Calculations on ordered Al0.25Ga0.75Se in C2 with SevenNet-0 (machine-learned potential) (remark: without LO-TO splitting) yield a maximum zone-center phonon frequency (no LO-TO splitting) of 356 cm-1.

With PET-OMat-S (machine-learned potential), we obtain for MgLi2SbS4 in I-42m a G_VRH of 9.02 GPa, a Hill-averaged Young's modulus of 24.99 GPa, a C11 of 47.75 GPa, a C12 of 37.64 GPa, a C13 of 29.55 GPa and a C33 of 41.28 GPa.

Calculations on CdPSeTe2 in C2/m with PET-OMat-S+D3(BJ) (machine-learned potential) yield a cell volume per atom of 28.2 A^3/atom.

With vdW-DF3-opt2, we obtain for TiNbSe4 in P2/m a D(E) averaged from about 0.2 eV below to about 0.2 eV above EF of 0.505 states/eV per atom.